{"compound": "orthorhombic Ga1 Ru2 Y2", "space_group": "#71", "method": "r2SCAN", "magnetic moment per atom [μ_B/atom]": 0.0}
{"compound": "Bi2In2Se5", "space_group": "P3m1", "method": "r2SCAN+rVV10", "average volume per atom [Å3/atom]": 29}
{"compound": "orthorhombic Hg1 O4 Zn3", "space_group": "#31", "method": "r2SCAN", "density [g/cm3]": 7.33, "formation energy with respect to competing phases [meV per atom]": 54, "E_coh [eV atom⁻¹]": 3.30}
{"compound": "Hf4BN3", "space_group": "Pm-3m", "method": "r2SCAN, for its lowest face", "E_surf [J/m^2]": 1.68, "WF [eV]": 2.89}
{"compound": "antiperovskite La3InO", "space_group": "#221", "system": "(221)-oriented surface", "method": "r2SCAN+rVV10", "surface energy [J/m^2]": 1.2}
{"compound": "double perovskite La2MnTiO6", "method": "r2SCAN+U", "highest magnetic moment on any atom [Bohr magnetons]": 4.18, "saturation magnetic polarisation Js [T]": 0.00, "energy of the lowest non-ferromagnetic order relative to the ferromagnetic state [meV per magnetic atom]": -3}
{"compound": "MnPd5", "space_group": "P-62m", "system": "(0001) surface", "method": "r2SCAN", "energy of hydrogen adsorption with the regularized-restored SCAN (r²SCAN) functional [eV]": -0.63, "energy of sulfur adsorption with the regularized-restored SCAN (r²SCAN) functional [eV]": -1.547, "r2SCAN adsorption energy of H relative to that of S [eV]": 0.92}
{"compound": "Ti3Ga2C2", "space_group": "R-3m", "method": "r2SCAN", "average volume per atom [Å3/atom]": 13}
{"compound": "TiTaC", "space_group": "P3m1", "method": "r2SCAN", "calculated bandgap [eV]": 0.0}
{"compound": "Fe8Ga", "space_group": "I4/mmm", "method": "r2SCAN+rVV10", "average volume per atom [Å3/atom]": 12}
{"compound": "monoclinic Ge1 In2 Li2 Se6", "space_group": "#9", "system": "(11-1)-oriented surface", "method": "r2SCAN+rVV10", "surface energy [J/m^2]": 0.5}
{"compound": "monoclinic La3 O7 W1", "space_group": "#11", "method": "r2SCAN+U", "highest magnetic moment on any atom [Bohr magnetons]": 0.41, "saturation magnetic polarisation Js [T]": 0.00, "energy of the lowest non-ferromagnetic order relative to the ferromagnetic state [meV per magnetic atom]": -48}
{"compound": "Co3Ir5", "space_group": "C2/c", "system": "dilute Ba solute", "method": "r2SCAN", "enthalpy of solution of Ba [eV]": 4.49, "heat of solution of barium at its solubility limit [eV]": 5.57, "relaxation volume of the Ba solute [Å^3]": 13.9}
{"compound": "NaFeSnO4", "space_group": "Pnma", "method": "r2SCAN+U", "magnetic moment per atom [μ_B/atom]": 0.0}
{"compound": "BaLu2Te4", "space_group": "Pnma", "method": "G0W0@r2SCAN", "calculated minimum direct gap minus fundamental gap from G0W0, excluding exciton binding [eV]": 0.00}
{"compound": "cubic Ru1 Sb1 Zr1", "space_group": "#216", "system": "(100)-oriented surface", "method": "PBEsol", "electron work function [eV]": 3.8}
{"compound": "Ca5Ge3O11", "space_group": "C2/m", "system": "neutral O vacancy", "method": "HSE06", "vacancy-induced change in total magnetic moment [Bohr magnetons]": 0.00}
{"compound": "Lu3SbO7", "space_group": "Cmcm", "method": "r2SCAN", "shear modulus of elasticity [GPa]": 99, "Young modulus [GPa]": 251}
{"compound": "tetragonal Cs2 Sn1 Te5", "space_group": "#140", "method": "r2SCAN", "E_form of the lowest-energy stoichiometric antisite pair [eV]": 1.31}
{"compound": "tetragonal As32 Be16 Pd1 Sn15", "space_group": "#81", "method": "r2SCAN", "average volume per atom [Å3/atom]": 22}
{"compound": "tetragonal Ba1 O7 Rb2 Ta2", "space_group": "#139", "method": "LDA", "magnetic moment per atom [μ_B/atom]": 0.0}
{"compound": "TaPd8", "space_group": "I4/mmm", "system": "(110) surface", "method": "r2SCAN", "surface energy [J/m^2]": 1.6}
{"compound": "SmNbO4", "space_group": "C2/c", "method": "r2SCAN+rVV10", "remark": "4f moments left out", "magnetic moment per atom [μ_B/atom]": 0.0}
{"compound": "Tl2HfO3", "space_group": "P21/m", "system": "interstitial Fe", "method": "the study of a defect in HSE06 (with r2SCAN+rVV10's lattice and size correction)", "deepest defect energy level above the VBM or below the CBM, whichever is closer (DFT-HSE06) [eV]": 0.72}
{"compound": "GdAuZn2", "space_group": "Fm-3m", "method": "r2SCAN", "highest magnetic moment on any atom [Bohr magnetons]": 7.10, "saturation magnetic polarisation Js [T]": 0.00, "unsigned degree of spin polarisation at EF [%]": 0.00, "energy of the lowest non-ferromagnetic order relative to the ferromagnetic state [meV per magnetic atom]": -19}
{"compound": "L12 NiPt3", "space_group": "Pm-3m", "system": "(111) surface", "method": "r2SCAN", "H2O adsorption energy (r2SCAN) [eV]": -0.68, "NH3 adsorption energy (r2SCAN) [eV]": -1.13, "ΔEad(H2O) − ΔEad(NH3) from DFT with r²SCAN [eV]": 0.443}
{"compound": "hexagonal Al1 Cd1 La3 S7", "space_group": "#173", "method": "r2SCAN", "electron effective mass [m_0]": 1.27}
{"compound": "tetragonal Al2 Co1 Mn1", "space_group": "#123", "system": "(102)-oriented surface", "method": "BEEF-vdW, on RPBE's structures", "energy of adsorption Ead of hydrogen at the BEEF-vdW level [eV]": -0.49, "energy of adsorption Ead of sulfur at the BEEF-vdW level [eV]": -2.12, "BEEF-vdW adsorption energy difference (H minus S) [eV]": 1.63}
{"compound": "monoclinic As1 Sb3 Te6", "space_group": "#11", "method": "r2SCAN", "E_form of the lowest-energy stoichiometric antisite pair [eV]": -0.13}
{"compound": "Sn3Si", "space_group": "P-4m2", "system": "(113) surface", "method": "r2SCAN+rVV10", "surface energy [J/m^2]": 0.8}
{"compound": "cubic Al8 As7 Bi1", "space_group": "#216", "method": "r2SCAN", "density [g/cm3]": 4.12, "formation energy with respect to competing phases [meV per atom]": 36, "E_coh [eV atom⁻¹]": 3.71}
{"compound": "monoclinic O6 Sr3 W1", "space_group": "#9", "method": "HSE06", "calculated minimum vertical gap between the valence and conduction bands [eV]": 4.67, "calculated E_gap with SO coupling [eV]": 4.61, "density [g/cm3]": 6.29, "formation energy with respect to competing phases [meV per atom]": -34}